First-principles data

We ran DFT (r2SCAN) on Ba$_2$Ag$_2$SnSe$_4$S (space group Cm, No. 8) and found that its density of states within about 0.2 eV of the Fermi energy is 0.124 states/eV per atom.

We ran PBEsol+SOC on gadolinium ruthenium germanide (GdRuGe$_2$) (space group P2$_1$/m, No. 11) and found that its density of states within about 0.2 eV of the Fermi energy is 0.497 states/eV per atom, its maximum local spin moment is 6.735 μ_B and its maximum absolute site-resolved orbital moment m$_{orb}$ is 0.071 μ_B.

When Sn$_2$GePb (space group P$\bar{6}$m2, No. 187) (+1.6% biaxial strain in the (10-10) plane) is calculated with SCAN+rVV10, the density of states within about 0.2 eV of the Fermi energy is 0.184 states/eV per atom.

We ran HSEsol on indium sulfide (In$_3$S) (space group Imm2, No. 44) (remark: doubtful: it relaxed to a cell whose proportions differ from the given one's by over 8%) and found that its density of states within about 0.2 eV of the Fermi energy is 0.231 states/eV per atom and its Fermi velocity averaged over the Fermi surface is 8.278 10⁵ m/s.

When the Fe-Pt-Ni compound Fe$_6$PtNi (space group Fm$\bar{3}$m, No. 225) (+2.25% biaxial strain in the (110) plane, other dimensions held) is calculated with DFT (PBEsol) (remark: doubtful), the density of states within about 0.2 eV of the Fermi energy is 1.095 states/eV per atom and the spin polarization near the Fermi level is -67.53 %.

When PdPt2AgO6 (space group Cmmm) (+2.4% biaxial strain in the (001) plane) is calculated with WC, the density of states within about 0.2 eV of the Fermi energy is 0.393 states/eV per atom.

When Ir3Si2 (space group P-3m1) (+1% biaxial strain in the (0001) plane) is calculated with DFT-LDA, the density of states within about 0.2 eV of the Fermi energy is 0.203 states/eV per atom, the strain energy is 3.032 meV per atom and the mean in-plane stress (negative in compression) is 3.594 GPa.

When the Y-Ru-Cu compound Y$_2$Ru$_3$Cu (space group R$\bar{3}$m, No. 166) (+3.6% biaxial strain in the (0001) plane) is calculated with DFT (PBEsol), the density of states within about 0.2 eV of the Fermi energy is 1.161 states/eV per atom, the strain energy is 38.62 meV per atom and the mean in-plane stress (negative in compression) is 9.467 GPa.

We ran HSE12s on the Ag-Ga compound Ag$_7$Ga (space group Pmmm, No. 47) and found that its density of states within about 0.2 eV of the Fermi energy is 0.241 states/eV per atom.

We ran DFT-LDA on the Ag-Cu compound Ag$_7$Cu (space group C2/m, No. 12) and found that its density of states within about 0.2 eV of the Fermi energy is 0.256 states/eV per atom.

We ran DFT (PBEsol) on Ta9Ir (space group C2/m) and found that its density of states within about 0.2 eV of the Fermi energy is 0.909 states/eV per atom.

We ran DFT (r2SCAN) on the Ta-Nb compound Ta$_5$Nb$_4$ (space group Fmmm, No. 69) (-2.25% uniaxial strain along [010]) and found that its density of states within about 0.2 eV of the Fermi energy is 1.306 states/eV per atom.

We ran HSE06+D3(BJ) on TaHf$_2$S$_4$Se$_2$ (space group P3m1, No. 156) and found that its density of states within about 0.2 eV of the Fermi energy is 0.232 states/eV per atom.

When the Nb-Mo-Al compound Nb$_3$Mo$_2$Al (space group P4/mmm, No. 123) is calculated with PBEsol+SOC, the density of states within about 0.2 eV of the Fermi energy is 0.611 states/eV per atom.

When barium vanadium selenide (BaVSe$_3$) (space group Pm$\bar{3}$m, No. 221) is calculated with r²SCAN-L, the density of states within about 0.2 eV of the Fermi energy is 1.097 states/eV per atom, the spin polarization near the Fermi level is 79.49 % and the maximum local spin moment is 1.462 μ_B.

When tin germanide (SnGe$_3$) (space group P$\bar{4}$m2, No. 115) is calculated with hybrid DFT (HSE06), the density of states within about 0.2 eV of the Fermi energy is 0.010 states/eV per atom.